According to r2SCAN+D3(BJ), InSbSe2Te [No. 160] has an incompressibility of 35 GPa. At the GGA-PBE level, zinc-blende AlP [F-43m] (on the lattice of GaP) shows an incompressibility of 77 GPa. Experimentally, unstrained AlP (F-43m) has a bulk modulus of 95 GPa. At the SevenNet-l3i5 (machine-learned potential) level, ordered Hf0.5Ti0.5C [No. 59] shows an incompressibility of 241 GPa. According to GFN1-xTB (tight binding), R8 silicon has an incompressibility of 72 GPa. In experiments on it, the bulk modulus is 108 GPa (Si-XII (r8), pressure derivative fixed at 5, compression). At the PET-OMAD-S (machine-learned potential) level, ordered MgS0.8Se0.2 [No. 160] shows an incompressibility of 54 GPa. According to MACE-MPA-0 (machine-learned potential), cadmium zinc tin antimonide (CdZnSn2Sb4) [No. 40] has an incompressibility of 39 GPa. At the GGA-PBE level, Cd3SeTe2 [No. 119] shows an incompressibility of 40 GPa. According to MACE-MPA-0 (machine-learned potential), Sn4S5Se3 [Cm] has an incompressibility of 35 GPa. According to GGA-PBEsol, hafnium platinum germanide (HfPtGe) [No. 216] (using the TiPtGe cell parameters) has an incompressibility of 251 GPa. At the rigid-ion Morse (force field) level, tin zirconium oxide (SnZr2O6) [No. 5] (remark: doubtful) shows an incompressibility of 75 GPa. At the r2SCAN+D3(BJ) level, P2O3 (phosphorus trioxide) [No. 227] shows an incompressibility of 9 GPa. According to PET-OMAD-S (machine-learned potential), Au3Al intermetallic [No. 221] has an incompressibility of 144 GPa.